DFT results

Compound & Case & Theory & Remark & Normal stress under 19.5% tensile strain [GPa] & Normal stress under 21% tensile strain [GPa] \\
\hline
substitutional zinc impurity at the Σ5 (210)[001] symmetric tilt grain boundary in face-centered cubic copper & one Zn atom per 0.14 nm² of boundary, pulled along its normal at 0 K with the lateral lattice held, 30-site bicrystal 3.6 Å across at its narrowest with boundaries 12 Å apart, strain counted from the clean bicrystal's length, tension positive & RPBE & not fully relaxed & 9.6 & 9.2 \\